Calculated properties

Task: estimate the r2SCAN+rVV10 result for the reaction BuNH2 → C4H10N* + H* (by N-H scission, opening one of the surface's Si-O bonds; BuNH2 = butylamine) on amorphous SiO2 with 4.1 OH per nm² (1.45 nm² cell) (remark: one patch of a glass that a learned potential made; the slab has a lower form).
Answer: H-O distance at the transition state (a bond that the reaction forms) 1.31 Å, N-Si distance at the transition state (a bond that the reaction forms) 1.78 Å, N-H distance at the transition state (a bond that the reaction breaks) 1.22 Å, O-Si distance at the transition state (a bond that the reaction breaks) 2.53 Å and lower bound on the transition state's imaginary frequency 849 cm-1